Calculated properties

mBJ gives Cs₅AuAs₂ [R-3m] a mh* (harmonic average over directions) of 0.922 m_0. vdW-DF-C09 gives HgZnS₂ [Pmc2₁] a mh* (harmonic average over directions) of 0.243 m_0, a Hill shear modulus of 17.67 GPa, a Young's modulus (Voigt–Reuss–Hill average) of 48.81 GPa, a ν_VRH of 0.381 and a longitudinal sound velocity vl (polycrystalline) of 3.894 km s⁻¹. PBEsol predicts that TeSe₂O₆ [P2₁/c] has a mh* (harmonic average over directions) of 0.473 m_0 and a median photon energy hν for optical transitions of 5.233 eV. LDA predicts that Al7BSb8 [Imm2] has a mh* (harmonic average over directions) of 0.273 m_0. LDA predicts that KLaSSe [R3m] has a mh* (harmonic average over directions) of 0.712 m_0. HLE16 predicts that a nanosheet of AlPSiS [P3m1] (1L) has a mh* (harmonic average over directions) of 4.476 m_0. PBEsol gives Pb₄Sn₂Mg₂Te₃S₅ [P1] (remark: doubtful) a mh* (harmonic average over directions) of 0.366 m_0. r2SCAN predicts that Hf2N2Se [Immm] has a mh* (harmonic average over directions) of 0.392 m_0. When Be2C (Fm-3m) is measured, the Young's modulus is 313.81 GPa (293 K). r2SCAN predicts that antifluorite Be₂C has a mh* (harmonic average over directions) of 0.296 m_0, a Hill shear modulus of 242.8 GPa, a Young's modulus (Voigt–Reuss–Hill average) of 523.6 GPa, an elastic stiffness c11 of 606.0 GPa, an elastic stiffness c12 of 7.44 GPa and an elastic stiffness c44 of 211.0 GPa. SCAN gives Ca3Nb2O8 [C2/m] a mh* (harmonic average over directions) of 2.527 m_0. rVV10 gives a nanosheet of NpO₂F₂ [R-3m] (2L) (remark: doubtful: the gap is so narrow that the bands may be inverted) a mh* (harmonic average over directions) of 7.640 m_0. WC gives Ca3SnPb2Hg3O6Cl6 [Cm] a mh* (harmonic average over directions) of 1.080 m_0.